Calculated properties

bare W(110), reaction Si(OH)(OtBu)3 → Si(OH)(OtBu)2* + OtBu* (Si(OH)(OtBu)3 = tris(tert-butoxy)(hydroxy)silane) at a full inhibitor layer of aniline (bound by aniline → C6H6N* + ½ H2; 2.7 per nm²), 1.48 nm² cell / optB88-vdW//r²SCAN+rVV10 (remark: not checked against measurements; from a constrained structure, not a true saddle) / ΔE‡ relative to the separated reactants 4.73 eV / activation energy from the adsorbed state 6.04 eV / TS energy on the inhibited surface relative to that on the uninhibited surface, each at its best site 6.28 eV
amorphous HfO₂ with 6.7 OH per 100 Å² of surface, reaction Hf(NMe2)4 → HfC8H24N4(H)* (in which the surface's O-H bond parts, with what it took from the surface in brackets; Hf(NMe2)4 = tetrakis(dimethylamido)hafnium) at a full inhibitor layer of benzotriazole (bound by benzotriazole + OH* → C6H4N3* + H2O; 4.2 per nm²), cell footprint 1.19 nm² / ωB97M-V//r²SCAN+rVV10 (remark: not checked against measurements; one patch of a glass that a learned potential made; the inhibitors move aside, over an unknown barrier) / ΔE‡ relative to the separated reactants 1.18 eV / activation energy from the adsorbed state 2.16 eV
bare Ru(0001) slab, reaction [C2H5S2]* + Ru(tmm)(CO)3 → [C2H5S2]Ru(tmm)(CO)2* + CO (Ru(tmm)(CO)3 = tricarbonyl(trimethylenemethane)ruthenium) at a full inhibitor layer of 1,2-ethanedithiol (bound by ethanedithiol → C2H5S2* + ½ H2; 3.2 per nm²), cell footprint 1.57 nm² / optB88-vdW//r²SCAN+rVV10 (remark: not checked against measurements; the top may be a constrained point on the way into the layer) / ΔE‡ relative to the separated reactants 0.50 eV
bare Mo(110), reaction Mo(MeCp)(CO)2(NO) → O* + C8H7MoNO2* (Mo(MeCp)(CO)2(NO) = dicarbonyl(methylcyclopentadienyl)(nitrosyl)molybdenum) at a full inhibitor layer of aniline (bound by aniline → C6H6N* + ½ H2; 2.6 per nm²), 1.54 nm² cell / r²SCAN+rVV10 (remark: not checked against measurements; other bonds change too; the inhibitors move aside, over an unknown barrier) / ΔE‡ relative to the separated reactants -0.42 eV / activation energy from the adsorbed state 0.33 eV / TS energy on the inhibited surface relative to that on the uninhibited surface, each at its best site 6.36 eV
bare TiN(100), reaction GaMe3 → GaMe2* + Me* (GaMe3 = trimethylgallium) at a full inhibitor layer of butanethiol (bound by BuSH → C4H9S* + ½ H2; 5.6 per nm²), less one molecule per cell,, 1.78 nm² cell / r²SCAN+rVV10 (remark: not checked against measurements; from a constrained structure, not a true saddle; the inhibitors move aside, over an unknown barrier; the reference layer relaxed to a lower form) / ΔE‡ relative to the separated reactants 0.57 eV / activation energy from the adsorbed state 0.99 eV / TS energy on the inhibited surface relative to that on the uninhibited surface, each at its best site 0.76 eV
bare W-terminated (0001) surface of WC, reaction Hf(NMe2)4 → C8H23HfN4* + H* (by C-H scission; Hf(NMe2)4 = tetrakis(dimethylamido)hafnium) at a full inhibitor layer of (dimethylamino)trimethylsilane (bound by SiMe3(NMe2) → SiC4H12N* + CH3*; 1.1 per nm²), cell footprint 0.88 nm² / optB88-vdW//r²SCAN+rVV10 (remark: not checked against measurements; from a constrained structure, not a true saddle) / ΔE‡ relative to the separated reactants -0.44 eV / activation energy from the adsorbed state 0.78 eV / TS energy on the inhibited surface relative to that on the uninhibited surface, each at its best site 2.51 eV
bare Cu(111) slab, reaction Ru(EtCp)2 → C14H17Ru* + H* (by C-H scission; Ru(EtCp)2 = bis(ethylcyclopentadienyl)ruthenium) at a full inhibitor layer of (dimethylamino)dimethyl(octyl)silane (bound by SiMe2(nOct)(NMe2) → SiC12H28N* + ½ H2; 1.3 per nm²), less one molecule per cell,, cell footprint 1.48 nm² / rev-vdW-DF2//r²SCAN+rVV10 (remark: not checked against measurements) / ΔE‡ relative to the separated reactants 0.44 eV / activation energy from the adsorbed state 1.64 eV / TS energy on the inhibited surface relative to that on the uninhibited surface, each at its best site 0.10 eV / final-state energy with products adsorbed, relative to reactants at infinite separation -0.61 eV
amorphous SiO₂ with 4.1 OH per 100 Å² of surface, reaction [C6H5O3P]H* + MoO2Cl2 → [C6H5O3P]MoO2Cl* + HCl at a full inhibitor layer of phenylphosphonic acid (bound by PhPO3H2 + OH* → PC6H6O3* + H2O; 3.4 per nm²), less one molecule per cell,, cell footprint 1.45 nm² / optB88-vdW//r²SCAN+rVV10 (remark: not checked against measurements; one patch of a glass that a learned potential made; the slab has a lower form) / ΔE‡ relative to the separated reactants -0.50 eV / activation energy from the adsorbed state 0.92 eV
bare amorphous Al2O3, reaction Ru(tmm)(CO)3 → Ru(tmm)(CO)2* + CO (Ru(tmm)(CO)3 = tricarbonyl(trimethylenemethane)ruthenium) at a full inhibitor layer of aniline (bound by aniline → C6H6N* + H*; 2.7 per nm²), less one molecule per cell,, 1.11 nm² cell / optB88-vdW//r²SCAN+rVV10 (remark: not checked against measurements; an unconfirmed saddle; one patch of a glass that a learned potential made) / ΔE‡ relative to the separated reactants 0.82 eV / activation energy from the adsorbed state 2.01 eV / TS energy on the inhibited surface relative to that on the uninhibited surface, each at its best site 0.95 eV
4H-SiC(0001), with one OH on each top Si atom, reaction Mo(PhEt)2 → Mo(PhEt)* + PhEt (Mo(PhEt)2 = bis(ethylbenzene)molybdenum), 0.98 nm² cell / optB88-vdW//r²SCAN+rVV10 (remark: r2SCAN+rVV10 missed its lab check on barriers; a lower path may exist; crowded by its periodic images; on the hexagonally stacked one of this polytype's two terraces; the path was followed in a higher electronic state; the saddle covers only part of the step; the saddle may be that of another motion) / ΔE‡ relative to the separated reactants 1.05 eV
hydroxylated wurtzite ZnO(0001), with 5.6 bridging OH per nm², reaction MoO2Cl2 → MoO2Cl* + Cl* at a full inhibitor layer of aniline (bound by aniline + OH* → C6H6N* + H2O; 4.9 per nm²), less one molecule per cell,, 1.44 nm² cell / rev-vdW-DF2//r²SCAN+rVV10 (remark: not checked against measurements; the polar slab has an unscreened field; the top may be a constrained point on the way into the layer; the top of the way in, as none of the reaction's own was located) / ΔE‡ relative to the separated reactants 0.27 eV / TS energy on the inhibited surface relative to that on the uninhibited surface, each at its best site 3.22 eV
Si₀.₅Ge₀.₅(100) surface in which each Si–Ge dimer has OH on Si and H on Ge, with the OH alternating between the two sides of the row, reaction Ge-H* + RuO4 → Ge-(RuO4·H)*, cell footprint 1.22 nm² / r²SCAN+rVV10 (remark: this method missed its lab check on barriers; its electronic state is in doubt; one random arrangement of the alloy) / ΔE‡ relative to the separated reactants -0.66 eV